Simulation summary

## Sb$_{2}$SiO$_{5}$ in Cmc2$_{1}$
r²SCAN results
remark: doubtful: it relaxed to a cell whose proportions differ from the given one's by over 8%
formation enthalpy: -1.95 eV/atom

## YSc$_{2}$InN$_{4}$ in Pmmm
LDA results
computed band-gap energy: 0.50 eV

## InGa2BAs2P2 in Cm
r²SCAN results
avg. NN distance (As): 2.174 Å
avg. NN distance (P): 2.169 Å

## Au$_{4}$Pb$_{4}$BiSb$_{3}$ in P$\bar{4}$3m
AM05 results
mixing enthalpy with respect to F$\bar{4}$3m AuPbSb and F$\bar{4}$3m AuPbBi: 0.510 meV per atom